DFT results

hydroxylated α-cristobalite SiO2(101) with 4.9 single silanols per nm², reaction O-Hf(OMe)3* + H → O-Hf(OMe)2* + MeOH (ligand's removal by a hydrogen atom; following O-H* + Hf(OMe)4 → O-Hf(OMe)3* + MeOH; the grafted Hf is bonded to one O and one OH of the surface), 1.63 nm² surface cell; transition-state theory on rev-vdW-DF2//r²SCAN+rVV10 (remark: not checked against measurements; the products lie above the transition state); log10 of the rate of crossing the barrier in s⁻¹ (from the gas at 1 Torr, per free site, 100 °C): 1.6; log10 of the rate of crossing the barrier in s⁻¹ (from the gas at 1 Torr, per free site, 200 °C): 2.3; log10 of the rate of crossing the barrier in s⁻¹ (from the gas at 1 Torr, per free site, 300 °C): 2.7; log10 of the rate of crossing the barrier in s⁻¹ (from the gas at 1 Torr, per free site, 400 °C): 3.0; log10 of the rate constant of crossing the barrier in s⁻¹ (from the adsorbed state, 100 °C): 6.8; log10 of the rate constant of crossing the barrier in s⁻¹ (from the adsorbed state, 200 °C): 8.0